Calculated properties

Compound, Space group, Case, Functional, Largest shift of a host atom [Å]
2H-NbS2, P63/mmc, "neutral N interstitial, 24-atom cell", rev-vdW-DF2, 0.750
Zr2SeTe3, P3m1, "neutral Se interstitial, 24-atom cell", PBE+D3(BJ), 1.229
nickel, "Fm3̄m, No. 225", "neutral nitrogen interstitial, 27-atom cell", DFT-PBE, 0.074
CuC₂N₂S₂, "P1̄, No. 2", "neutral copper vacancy, 28-atom cell", PBE+D3(BJ), 0.342
Y₂TaNbO₈, "C2, No. 5", "neutral niobium self-interstitial, 24-atom cell", DFT-PBEsol, 0.274
CdZn3S2Se2, Cm, "neutral Se interstitial, under +2.4% of biaxial strain in the (11-20) plane (on the ordered crystal's own axes), 32-atom cell", DFT-PBEsol, 1.707
graphite (C), P63/mmc, "neutral H interstitial, 36-atom cell", rVV10, 0.292
zirconium nitride, "I4/mmm, No. 139", "neutral hydrogen interstitial, under -0.75% of biaxial strain in the (001) plane, 32-atom cell", DFT-PBE, 0.133
Cd5HgS5Se, P31m, "neutral H interstitial, 36-atom cell", DFT-r2SCAN, 0.506
Pt₂SSeTe₂, "Pm, No. 6", "neutral selenium self-interstitial, 24-atom cell", rev-vdW-DF2, 1.869
B₂AsSb, "P4̄m2, No. 115", "neutral oxygen interstitial, 32-atom cell", DFT-PBE, 0.483
InAl₃NAs₃, "Cm, No. 8", "neutral aluminum vacancy (site 1 of 2), 32-atom cell", DFT-PBEsol, 0.425
hcp lithium, -, "neutral hydrogen interstitial, 48-atom cell", DFT-PBE, 0.117
MgZn3Te4, P-43m, "neutral H interstitial, 32-atom cell", DFT-PBE, 0.582
InAl4, I4/mmm, "neutral N interstitial, 25-atom cell", DFT-PBE, 0.204
SnGe, "R3̄m, No. 166", "neutral oxygen interstitial, 28-atom cell", DFT-PBE, 0.490
Al₃P₂As, "P3m1, No. 156", "neutral phosphorus self-interstitial, under -1.2% of biaxial strain in the (0001) plane ({111} on the underlying cubic axes), 24-atom cell", DFT-PBEsol, 0.757
2H-copper gallium oxide, -, "neutral lithium interstitial, 32-atom cell", DFT-PBEsol, 0.273
BiSb₃SeTe₅, "Cm, No. 8", "neutral antimony self-interstitial, 30-atom cell", PBE+D3(BJ), 0.408
In₄TeSe₂S, "R3m, No. 160", "neutral indium self-interstitial, 32-atom cell", PBE+D3(BJ), 0.531
rhombohedral antimony telluride, -, "neutral tellurium self-interstitial, 35-atom cell", r2SCAN+D3(BJ), 1.532
Al₄Sb₃P, "P4̄3m, No. 215", "neutral aluminum self-interstitial, 32-atom cell", DFT-PBEsol, 0.198
alpha′-Ag₃In, "Pm3̄m, No. 221", "neutral indium self-interstitial, 32-atom cell", DFT-PBE, 0.558
Ti₅Se₄, "I4/m, No. 87", "neutral selenium self-interstitial, 27-atom cell", DFT-r2SCAN, 1.552